| formula | symmetry | system | functional | remark | net spin moment of the cell [μB] | largest spin moment on one atom [μB] |
|---|---|---|---|---|---|---|
| ZrO2 | P42/nmc | neutral Zr vacancy, 48-atom cell | DFT (PBE) | - | 4 | 0.727 |
| trigonal Al2GaN3 | P3m1 | neutral N-site vacancy (next to 4 Al), 24-atom cell | DFT (PBEsol) | doubtful: the moment doesn't fit the electron count, so bands are partly filled on this k-mesh | 0.623 | 0.026 |
| rhombohedral Mn3MgLi2O8 | R-3m | neutral Li on the Mn site, 28-atom cell | r2SCAN meta-GGA | - | 12 | 2.898 |
| antifluorite Na2S | Fm-3m | neutral Na vacancy, 48-atom cell | DFT (PBEsol) | - | 0.976 | 0.064 |
| rhombohedral FeCrO3 | R-3 | neutral Cr interstitial, 40-atom cell | DFT (PBEsol) | - | 10 | 3.385 |
| monoclinic Al2InSc3N6 | C2 | neutral Al-site vacancy (site 2 of 2), 36-atom cell | SCAN | doubtful: the moment doesn't fit the electron count, so bands are partly filled on this k-mesh | 2.745 | 0.309 |
| tetragonal Ge5SiN8 | I-4 | Bi-for-Ge substitution (site 2 of 2), 20% Bi | HSE06 hybrid DFT | doubtful | 0.023 | 0.006 |
| monoclinic GaInPAs | Cm | Hf-for-In substitution (next to 3 As and 1 P), 12.5% Hf | DFT (PBE) | doubtful: the moment doesn't fit the electron count, so bands are partly filled on this k-mesh | 0.780 | 0.288 |
| L12 Ni3Mn | - | neutral C in an interstitial position, 32-atom cell | DFT (PBEsol) | - | 37.8 | 3.205 |
| ZrSnS3Se | P3m1 | P substituting for S (site 2 of 3), 1 in 12 | r2SCAN+D3(BJ) | doubtful | 0.132 | 0.022 |
| monoclinic Zn5MgO6 | Cm | neutral Zn-site vacancy (site 5 of 5), 36-atom cell | DFT (PBE) | - | 1.973 | 0.250 |
| orthorhombic ZnMgO2 | Pmmm | Au-for-Mg substitution (site 1 of 2), 1 in 12 | DFT (PBEsol) | - | 0.999 | 0.451 |
| Cd2ZnS2Se | P3m1 | As substituting for S (next to 3 Cd and 1 Zn), 25% As | RPBE | doubtful | 0.184 | 0.146 |
| beta-Mn2V2O7 | C2/m | neutral O vacancy (2-fold site), 33-atom cell | RPBE | not the ground state | 32 | 4.326 |
| 2H-SiC | P63mc | P substituting for C, 1 in 24 | PBE0 | doubtful | 0.249 | 0.003 |
| cubic manganese chromite | F-43m | Sn-for-Cr substitution, 1 in 8 | DFT (PBEsol) | doubtful: the moment doesn't fit the electron count, so bands are partly filled on this k-mesh | 20.21 | 3.764 |
| MoSSe | - | vanadium-for-Mo substitution in a sheet, 1 in 12 | DFT (PBE) | - | 1 | 0.321 |
| trigonal Hf2S3Se | P3m1 | Cl-for-S substitution (site 3 of 3), 1 in 12 | vdW-DF-cx | doubtful | 0.368 | 0.073 |
| cubic Li3SbTe4 | P-43m | neutral Li-site vacancy, 32-atom cell | DFT (PBE) | - | 0.993 | 0.090 |
| orthorhombic sodium metasilicate | Cmc21 | Zn-for-Na substitution, 12.5% Zn | DFT (PBE) | doubtful | 0.371 | 0.113 |
| tetragonal BST50 | P4mm | neutral O-site vacancy (site 4 of 4), 30-atom cell | DFT (PBE) | doubtful: the moment doesn't fit the electron count, so bands are partly filled on this k-mesh | 1.135 | 0.137 |
| cristobalite-type BPO4 | I-4 | Sn substituting for P, 1 in 5 | DFT (PBEsol) | - | 1 | 0.137 |
| tetragonal TiZrSr2O6 | I4/m | N-for-O substitution (6-fold site), 4.17% N | LDA+U | - | 1 | 0.530 |
| CdI2-type hafnium disulphide | - | neutral H in an interstitial position, under +3% of biaxial strain in the (0001) plane, 27-atom cell | vdW-DF-C09 | doubtful: the moment doesn't fit the electron count, so bands are partly filled on this k-mesh | 0.858 | 0.080 |
| hexagonal HgCsSb | P63/mmc | Te-for-Sb substitution, 1 in 8 | WC | doubtful | 0.000 | 0.000 |
| hexagonal Nb6TaN7 | P-6m2 | F-for-N substitution (site 2 of 4), 14.3% F | DFT (PBE) | doubtful | 0.139 | 0.062 |
| trigonal Cd6S5Se | P3m1 | P-for-Se substitution, 1 in 4 | DFT (PBEsol) | doubtful: the moment doesn't fit the electron count, so bands are partly filled on this k-mesh | 0.556 | 0.145 |
| cubic Mg3NH3 | Pm-3m | neutral N-site vacancy, 56-atom cell | DFT (PBE) | doubtful: a missing or small moment may come from starting with too little spin, or none | 0.000 | 0.000 |
| cubic AlSc3N4 | Pm-3m | neutral O in an interstitial position, 32-atom cell | DFT (PBEsol) | doubtful: the moment doesn't fit the electron count, so bands are partly filled on this k-mesh | 1.785 | 0.325 |
| trigonal Ga4Se3S | P3m1 | neutral Ga-site vacancy (site 3 of 4), 32-atom cell | PBE+D4 | doubtful: the moment doesn't fit the electron count, so bands are partly filled on this k-mesh | 0.555 | 0.060 |
| rhombohedral Ge3Si3N8 | R3 | neutral Si-site vacancy, 28-atom cell | SCAN | - | 4 | 0.565 |
| ZrGeO4 | F222 | N substituting for O (3-fold site), under +1.5% of biaxial strain in the (110) plane (on the ordered crystal's own axes), 1 in 20 | DFT-LDA | - | 1 | 0.380 |